Calculated properties

- SiO2(101) (α-cristobalite, 4.9 single silanols/nm²), band of the torsion of OH bonded to Hf (one mode per cell) at the reacting site before the step Hf-O-H* + SiCl4 → Hf-O-SiCl3* + HCl (earlier: HfCl4 binds at O-H and loses Cl as HCl, then H2O replaces the grafted group's Cl with OH, releasing HCl (three times)), supercell cross-section 1.6 nm²: rev-vdW-DF2 (remark: such values missed their lab check in r2SCAN+rVV10; less sure, as it couples to atoms that were held) harmonic frequency ω 419 cm^-1
- otherwise H-terminated Si(110), band of the Si-Si stretch of SiH2 bonded to two Si (mixed with the Si-Si stretch of SiH3 bonded to Si; motion of the slab's own bonds; one mode per cell) at the reacting site before the step Si2H5* → SiH* + SiH4(g) (at two bonded surface atoms (Si-Si2H5 and Si-H)), supercell cross-section 1.3 nm²: r2SCAN+rVV10 (remark: less sure, as it couples to atoms that were held) harmonic frequency ω 460 cm^-1